According to r²SCAN with HSE06 band edges, lithium incorporated on the magnesium sublattice in L-Mg2NF (remark: further charges may be stable) has a (0/1-) defect level above the top of the valence band of 1.16 eV and a (0/1-) defect level below the bottom of the conduction band of 2.44 eV.

According to r2SCAN meta-GGA, Sb3O4F (P21/c) has a hull distance of 0.0 meV per atom, a cohesive energy (E_coh) of 4.09 eV/atom, a calculated density of 5.36 g cm⁻³ and a formation energy per atom including spin-orbit coupling of -1.587 eV/atom.

At the r2SCAN meta-GGA level, a dilute La solute in Cr (Im-3m) (remark: it replaces Cr) shows an impurity solution energy relative to its pure element of 4.98 eV, an enthalpy of solution at saturation of 4.98 eV and a change in volume on solute incorporation of 25.7 Å³ per solute atom.

According to r2SCAN meta-GGA, the (110) surface plane of InTi3N (Cmmm, no. 65) (terminated by Ti over Ti and InN) has a vacuum work function of 3.85 eV.